First-principles data

| Crystal | Space group | System | Method | Density of states N(E) averaged over approximately E_F ± 0.2 eV [states/eV per atom] | ΔE vs. the undeformed cell [meV per atom] | Mean in-plane stress σ_∥ (positive = tensile) [GPa] |
|---|---|---|---|---|---|---|
| cobalt germanide (CoGe₂) | P4₂/mnm | +1% biaxial strain parallel to (001) | HSEsol+SOC | 0.292 | 1.630 | 1.967 |